DFT results

Ba₂MgCl₆ (barium magnesium chloride) in I4/mmm was studied in r2SCAN+rVV10, where its E_f equals -2.71 eV per atom. Within r²SCAN, CsPd2H in Fd-3m is found to have an E_f of -0.20 eV per atom. CaMgBiAs (calcium magnesium bismuth arsenide) in I4/mmm was studied in r2SCAN+rVV10, where its E_f equals -0.82 eV per atom. Within PBE0, alpha-Li₃CrF₆ is found to have an E_f of -3.10 eV per atom. AlSbI₅ in P-1 was studied in r2SCAN+D4, where its E_f equals -0.52 eV per atom. Within r²SCAN, RbBiS2 in R-3m is found to have an E_f of -0.91 eV per atom. Within PBEsol, ThCr2Si2-type SrCo2Si2 in I4/mmm is found to have an E_f of -0.58 eV per atom. KNb(BO₃)₂ in R-3 was studied in r²SCAN, where its E_f equals -2.68 eV per atom.